Computed values

Task: estimate the MACE-MPA-0 (machine-learned potential) result for tetragonal O5Sc2Sr3Te (space group P4/mmm, #123).
Answer: elastic constant C44 36.92 GPa, Poisson's ratio (Hill average) 0.271, longitudinal speed of sound in a polycrystal 5.467 km/s, transverse speed of sound in a polycrystal 3.065 km/s and elastic Debye temperature 389.9 K

Task: estimate the MACE-MPA-0 (machine-learned potential) result for tetragonal AgAsCu2Se4 (space group I-42m, #121).
Answer: elastic constant C44 16.17 GPa, Poisson's ratio (Hill average) 0.372, longitudinal speed of sound in a polycrystal 3.545 km/s, transverse speed of sound in a polycrystal 1.601 km/s and elastic Debye temperature 187.5 K

Task: estimate the PET-OMat-S (machine-learned potential) result for rhombohedral BSeTiZr (space group R3m, #160).
Answer: elastic constant C44 112.7 GPa, Poisson's ratio (Hill average) 0.231, longitudinal speed of sound in a polycrystal 6.414 km/s, transverse speed of sound in a polycrystal 3.795 km/s and elastic Debye temperature 496.7 K

Q: What does MACE-MPA-0+D3(BJ) (machine-learned potential) give for rhombohedral O6PbSb2Sn (space group R3, #146)?
A: The elastic constant C44 is 4.90 GPa, the Poisson's ratio (Hill average) is 0.348, the longitudinal speed of sound in a polycrystal is 2.773 km/s, the transverse speed of sound in a polycrystal is 1.339 km/s and the elastic Debye temperature is 168.9 K.

Q: What does MACE-MPA-0 (machine-learned potential) give for hexagonal HfNScSn (space group P63mc, #186)?
A: The elastic constant C44 is 81.78 GPa, the Poisson's ratio (Hill average) is 0.267, the longitudinal speed of sound in a polycrystal is 5.105 km/s, the transverse speed of sound in a polycrystal is 2.880 km/s and the elastic Debye temperature is 371.4 K.

Task: estimate the SevenNet-l3i5 (machine-learned potential) result for tetragonal C4Ta3Zr (space group I4/mmm, #139).
Answer: elastic constant C44 124.0 GPa, Poisson's ratio (Hill average) 0.272, longitudinal speed of sound in a polycrystal 6.493 km/s, transverse speed of sound in a polycrystal 3.633 km/s and elastic Debye temperature 531.1 K

Q: What does MACE-MPA-0 (machine-learned potential) give for tetragonal MgO5Sr4 (space group I4/mmm, #139)?
A: The elastic constant C44 is 58.64 GPa, the Poisson's ratio (Hill average) is 0.217, the longitudinal speed of sound in a polycrystal is 5.953 km/s, the transverse speed of sound in a polycrystal is 3.580 km/s and the elastic Debye temperature is 464.4 K.

Task: estimate the PBEsol result for tetragonal AlBGa2Sb4 (space group P-42m, #111).
Answer: elastic constant C44 44.25 GPa, Poisson's ratio (Hill average) 0.255, Vickers hardness (empirical estimate) 5.414 GPa, longitudinal speed of sound in a polycrystal 4.518 km/s, transverse speed of sound in a polycrystal 2.591 km/s and elastic Debye temperature 289.9 K

Task: estimate the MACE-MPA-0 (machine-learned potential) result for trigonal C6MoNbSi4 (space group P3m1, #156) (remark: doubtful: the cell is unstable against strain in DFT).
Answer: elastic constant C44 84.57 GPa, Poisson's ratio (Hill average) 0.265, longitudinal speed of sound in a polycrystal 8.366 km/s, transverse speed of sound in a polycrystal 4.734 km/s and elastic Debye temperature 692.3 K

Q: What does PET-OMat-S (machine-learned potential) give for tetragonal Ag2LiNbS4 (space group P-42m, #111)?
A: The elastic constant C44 is 13.43 GPa, the highest zone-centre vibration of the computed cell is 425.2 cm⁻¹, the Poisson's ratio (Hill average) is 0.194, the longitudinal speed of sound in a polycrystal is 3.645 km/s, the transverse speed of sound in a polycrystal is 2.245 km/s and the elastic Debye temperature is 243.2 K.

Q: What does rigid-ion Morse (force field) give for rhombohedral FeLiO6Ti2 (space group R3, #146) (remark: not the ground state)?
A: The elastic constant C44 is 66.66 GPa, the Poisson's ratio (Hill average) is 0.282, the longitudinal speed of sound in a polycrystal is 8.304 km/s, the transverse speed of sound in a polycrystal is 4.575 km/s and the elastic Debye temperature is 702.9 K.

Task: estimate the PET-OMat-S (machine-learned potential) result for rhombohedral PtTeY2 (space group R3m, #160).
Answer: elastic constant C44 37.87 GPa, Poisson's ratio (Hill average) 0.300, longitudinal speed of sound in a polycrystal 3.694 km/s, transverse speed of sound in a polycrystal 1.974 km/s and elastic Debye temperature 217.3 K

Task: estimate the MACE-MPA-0 (machine-learned potential) result for rhombohedral Ba2O6RuSr (space group R-3, #148) (remark: not the ground state).
Answer: elastic constant C44 22.54 GPa, Poisson's ratio (Hill average) 0.426, longitudinal speed of sound in a polycrystal 4.491 km/s, transverse speed of sound in a polycrystal 1.610 km/s and elastic Debye temperature 215.5 K

Q: What does PET-OMat-S (machine-learned potential) give for tetragonal AgBa2Sr2 (space group P4/mmm, #123)?
A: The elastic constant C44 is 6.33 GPa, the Poisson's ratio (Hill average) is 0.270, the longitudinal speed of sound in a polycrystal is 2.599 km/s, the transverse speed of sound in a polycrystal is 1.458 km/s and the elastic Debye temperature is 128.4 K.

Q: What does PET-OMAD-S (machine-learned potential) give for CaCuBN (space group P4/nmm)?
A: The elastic constant C44 is 62.65 GPa, the Poisson's ratio (Hill average) is 0.294, the longitudinal speed of sound in a polycrystal is 6.625 km/s, the transverse speed of sound in a polycrystal is 3.579 km/s and the elastic Debye temperature is 519.7 K.

Q: What does r2SCAN give for TeO3 (space group R-3c) (at 4 GPa)?
A: The elastic constant C44 is 195.1 GPa, the Poisson's ratio (Hill average) is 0.151, the longitudinal speed of sound in a polycrystal is 6.734 km/s, the transverse speed of sound in a polycrystal is 4.318 km/s and the elastic Debye temperature is 633.2 K.

Q: What does PET-OMat-S (machine-learned potential) give for tetragonal Pd3Rh2 (space group I4/mmm, #139)?
A: The elastic constant C44 is 99.83 GPa, the Poisson's ratio (Hill average) is 0.329, the longitudinal speed of sound in a polycrystal is 4.896 km/s, the transverse speed of sound in a polycrystal is 2.473 km/s and the elastic Debye temperature is 336.4 K.

Task: estimate the MACE-MPA-0 (machine-learned potential) result for trigonal As4Bi4Cd3Hg (space group P3m1, #156).
Answer: elastic constant C44 6.20 GPa, highest zone-centre vibration of the computed cell 134.2 cm⁻¹, Poisson's ratio (Hill average) 0.381, longitudinal speed of sound in a polycrystal 2.099 km/s, transverse speed of sound in a polycrystal 0.920 km/s and elastic Debye temperature 101.2 K

Task: estimate the PBEsol result for Au2CdSiTe4 (space group I-42m).
Answer: elastic constant C44 23.70 GPa, Poisson's ratio (Hill average) 0.364, longitudinal speed of sound in a polycrystal 3.265 km/s, transverse speed of sound in a polycrystal 1.509 km/s and elastic Debye temperature 162.5 K

Q: What does PET-OMat-S (machine-learned potential) give for rhombohedral AlInSe6Zn3 (space group R3, #146)?
A: The elastic constant C44 is 19.27 GPa, the Poisson's ratio (Hill average) is 0.260, the longitudinal speed of sound in a polycrystal is 3.707 km/s, the transverse speed of sound in a polycrystal is 2.111 km/s and the elastic Debye temperature is 236.9 K.

Q: What does EAM (force field) give for tetragonal AgPd8 (space group I4/mmm, #139)?
A: The elastic constant C44 is 66.65 GPa, the highest zone-centre vibration of the computed cell is 184.6 cm⁻¹, the Poisson's ratio (Hill average) is 0.384, the longitudinal speed of sound in a polycrystal is 4.539 km/s, the transverse speed of sound in a polycrystal is 1.968 km/s and the elastic Debye temperature is 268.8 K.

Task: estimate the PBEsol result for In2PSb (space group R3m).
Answer: elastic constant C44 21.14 GPa, Poisson's ratio (Hill average) 0.303, Vickers hardness (empirical estimate) 3.521 GPa, longitudinal speed of sound in a polycrystal 3.939 km/s, transverse speed of sound in a polycrystal 2.093 km/s and elastic Debye temperature 224.5 K

Q: What does PET-OMat-S (machine-learned potential) give for AuCu4 (space group I4/m)?
A: The elastic constant C44 is 57.52 GPa, the Poisson's ratio (Hill average) is 0.387, the longitudinal speed of sound in a polycrystal is 4.026 km/s, the transverse speed of sound in a polycrystal is 1.730 km/s and the elastic Debye temperature is 246.9 K.

Task: estimate the SevenNet-l3i5 (machine-learned potential) result for LaBiSc2O6 (space group R3).
Answer: elastic constant C44 57.64 GPa, Poisson's ratio (Hill average) 0.282, longitudinal speed of sound in a polycrystal 5.483 km/s, transverse speed of sound in a polycrystal 3.020 km/s and elastic Debye temperature 416.6 K

Q: What does rVV10 give for trigonal Pt3S8Ti (space group P-3m1, #164)?
A: The elastic constant C44 is 20.28 GPa and the Poisson's ratio (Hill average) is 0.240.

Q: What does rigid-ion Morse (force field) give for rhombohedral Al2GeMgO6 (space group R3, #146)?
A: The elastic constant C44 is 89.20 GPa, the Poisson's ratio (Hill average) is 0.293, the longitudinal speed of sound in a polycrystal is 9.127 km/s, the transverse speed of sound in a polycrystal is 4.940 km/s and the elastic Debye temperature is 786.6 K.

Q: What does SevenNet-l3i5 (machine-learned potential) give for rhombohedral Pt3Sc4 (space group R-3m, #166)?
A: The elastic constant C44 is 17.79 GPa, the Poisson's ratio (Hill average) is 0.388, the longitudinal speed of sound in a polycrystal is 3.500 km/s, the transverse speed of sound in a polycrystal is 1.499 km/s and the elastic Debye temperature is 185.0 K.

Task: estimate the SevenNet-0 (machine-learned potential) result for PbWF6 (space group R-3).
Answer: elastic constant C44 16.68 GPa, Poisson's ratio (Hill average) 0.216, longitudinal speed of sound in a polycrystal 1.886 km/s, transverse speed of sound in a polycrystal 1.135 km/s and elastic Debye temperature 140.4 K

Q: What does HSE06 give for TiPtCu2 (space group P4/mmm) (remark: doubtful: a missing or small moment may come from starting with too little spin, or none)?
A: The elastic constant C44 is 46.95 GPa.

Q: What does GFN1-xTB (tight binding) give for GaAl2PAs2 (space group I-4m2)?
A: The elastic constant C44 is 41.36 GPa, the Poisson's ratio (Hill average) is 0.288, the Vickers hardness (empirical estimate) is 4.838 GPa, the longitudinal speed of sound in a polycrystal is 5.324 km/s, the transverse speed of sound in a polycrystal is 2.904 km/s and the elastic Debye temperature is 343.2 K.

Task: estimate the PET-MAD-S 1.6 (machine-learned potential) result for trigonal Al4GaInN6 (space group P3m1, #156).
Answer: elastic constant C44 86.95 GPa, Poisson's ratio (Hill average) 0.264, Vickers hardness (empirical estimate) 15.68 GPa, longitudinal speed of sound in a polycrystal 8.418 km/s, transverse speed of sound in a polycrystal 4.765 km/s and elastic Debye temperature 701.0 K

Task: estimate the MACE-MPA-0 (machine-learned potential) result for tetragonal BeK2O2 (space group I4/mmm, #139).
Answer: elastic constant C44 5.39 GPa, Poisson's ratio (Hill average) 0.336, longitudinal speed of sound in a polycrystal 4.697 km/s, transverse speed of sound in a polycrystal 2.337 km/s and elastic Debye temperature 294.4 K